DFT results

In the lab, unstrained MgTe (wurtzite, P63mc) shows a density of 3.85 g/cm³. With HSE06+D3, we obtain for MgTe (R-3m) (-2% uniaxial deformation along [11-20]) a lattice constant c of 21.48 Å, a density of 3.854 g/cm³, a mean distance to the nearest neighbour of 2.768 Å, a shortest distance from Te to its first shell of neighbours of 2.768 Å, a longest distance from Te to its first shell of neighbours of 2.882 Å and a mean transverse strain of 0.722 %. With HSE06, we obtain for BaCo2F6 (P-31m) (+2.4% uniaxial strain along [11-20]) a lattice constant c of 5.494 Å, a density of 4.281 g/cm³, a mean distance to the nearest neighbour of 2.113 Å, a shortest distance from Co to its first shell of neighbours of 2.050 Å, a longest distance from Co to its first shell of neighbours of 2.071 Å and a mean transverse strain of -0.936 %. With r²SCAN, we obtain for Zn2AlBiO6 (R3) ((11-20)-plane biaxial strain: -2%) a lattice constant c of 13.66 Å, a density of 7.272 g/cm³, a mean distance to the nearest neighbour of 1.943 Å, a shortest distance from Zn to its first shell of neighbours of 1.979 Å and a strain normal to the (11-20) plane of 1.598 %. With r²SCAN, we obtain for AlInWO6 (P312) (-2% biaxial strain in the (10-10) plane) a lattice constant c of 4.276 Å, a density of 7.588 g/cm³, a mean distance to the nearest neighbour of 1.926 Å, a shortest distance from O to its first shell of neighbours of 1.890 Å, a longest distance from O to its first shell of neighbours of 2.135 Å and a strain normal to the (10-10) plane of 1.648 %. With r²SCAN, we obtain for CaZn7O8 (P3m1) ((10-10)-plane biaxial strain: +2.25%) a lattice constant c of 5.368 Å, a density of 5.155 g/cm³, a mean distance to the nearest neighbour of 1.988 Å, a shortest distance from Zn to its first shell of neighbours of 1.949 Å, a longest distance from Zn to its first shell of neighbours of 2.024 Å and a strain normal to the (10-10) plane of -2.722 %. Calculations on BaCaBiF (P4/nmm) with r²SCAN (remark: doubtful) yield a lattice constant c of 9.823 Å. Calculations on Sc3AuIn2 (P4/mmm) with r²SCAN (remark: doubtful: two programs disagree under PBEsol) yield a lattice constant c of 11.62 Å. With r²SCAN, we obtain for TaPt (P4/nmm) ((100)-plane biaxial strain: -3%) a lattice constant c of 5.791 Å, a density of 19.05 g/cm³, a mean distance to the nearest neighbour of 2.692 Å, a shortest distance from Ta to its first shell of neighbours of 2.692 Å, a longest distance from Ta to its first shell of neighbours of 3.488 Å and a strain normal to the (100) plane of 4.259 %. Calculations on CsMg4PAs2 (P4/mmm) ((100)-plane biaxial strain: +1%) with r²SCAN yield a lattice constant c of 10.84 Å, a density of 3.181 g/cm³, a mean distance to the nearest neighbour of 2.789 Å, a shortest distance from P to its first shell of neighbours of 2.750 Å, a longest distance from P to its first shell of neighbours of 2.766 Å and a strain normal to the (100) plane of -0.274 %. With r²SCAN, we obtain for BaPb3O4 (I4mm) (+0.75% uniaxial deformation along [100]) a lattice constant c of 9.867 Å, a density of 8.008 g/cm³, a mean distance to the nearest neighbour of 2.343 Å, a shortest distance from Ba to its first shell of neighbours of 2.557 Å, a longest distance from Ba to its first shell of neighbours of 2.557 Å and a mean transverse strain of -0.491 %. With r²SCAN, we obtain for Sn2CGe (P6_3mc) ((10-10)-plane biaxial strain: -2.4%) a lattice constant c of 12.90 Å, a density of 6.262 g/cm³, a mean distance to the nearest neighbour of 2.302 Å, a shortest distance from Ge to its first shell of neighbours of 2.510 Å, a longest distance from Ge to its first shell of neighbours of 2.579 Å and a strain normal to the (10-10) plane of 1.791 %. Calculations on BaPt3 (R-3m) (-1.5% uniaxial deformation along [11-20]) with r²SCAN yield a lattice constant c of 16.30 Å, a density of 12.30 g/cm³, a mean distance to the nearest neighbour of 2.719 Å, a shortest distance from Pt to its first shell of neighbours of 2.631 Å, a longest distance from Pt to its first shell of neighbours of 2.982 Å and a mean transverse strain of 0.302 %.